DFT results

θ-alumina, Hf(Al), charge 0, spin 1/2, on the Al site with 6 O at a mean 1.93 Å, about Cs symmetry, nucleus: O with 3 Al at 1.75 to 1.88 Å, 3.43 Å from the atom with the most spin; PBEsol on HSE06 geometries; ¹⁷O Fermi contact term: -37.5 MHz; electron–nuclear dipolar coupling constant T for ¹⁷O (A∥ = A_iso + 2T): -2.60 MHz; oxygen-17 quadrupole coupling constant (QCC): 2.70 MHz; net spin within the atom's Voronoi cell: 0.042 electrons